Within r²SCAN, a B dopant on a Hf site (B$_{\mathrm{Hf}}$) in m-HfO$_{2}$ (lowest-energy structure taken separately for each charge) (remark: not checked against measurements) is found to have a lowest principal elastic dipole moment at charge -1 and E$_{F}$ = E$_{v}$ (positive sign: defect expands the lattice) of -5.2 eV, a P$_{2}$ (principal elastic dipole components ordered P$_{1}$ ≤ P$_{2}$ ≤ P$_{3}$, positive = expansive), q = -1, E$_{F}$ = E$_{VBM}$ of 2.4 eV and a highest elastic dipole principal value for the defect with charge -1, Fermi level at the top of the valence band (expansion positive) of 8.0 eV.
Within rev-vdW-DF2//r2SCAN+rVV10, HfCl4 adsorbed on a full inhibitor layer of butanal (bound by butanal → C4H7O* + ½ H2; 4.0 per nm²), less one molecule per cell, on bare W(110) surface (simulation cell cross-section 1.48 nm²) (remark: not checked against measurements) is found to have an adsorption energy of the intact molecule, negative when bound of -1.97 eV.
interstitial S inside the layer in free-standing monolayer MoS2 (2H) under 2% biaxial tension was studied in HSE06 (remark: the same atoms are lower as another defect; not checked against measurements), where its charge-neutral formation energy, α-S reference equals 5.54 eV, its formation energy of the neutral defect under Mo-rich conditions equals 6.98 eV and its formation energy of the neutral defect under S-rich conditions equals 5.54 eV.
Within r2SCAN+rVV10, the reaction MoO2Cl2 → MoO2Cl* + Cl* at a full inhibitor layer of hexafluoroacetylacetone (enol) (bound by Hhfac → C5HO2F6* + ½ H2; 2.8 per nm²) on pristine TiN(100) (simulation cell cross-section 1.78 nm²) (remark: not checked against measurements; an unconfirmed saddle) is found to have an energy of the transition state with respect to the separated reactants of 0.19 eV and a transition-state energy difference between the inhibited and uninhibited surfaces (inhibited − uninhibited, each at its best site) of 4.14 eV.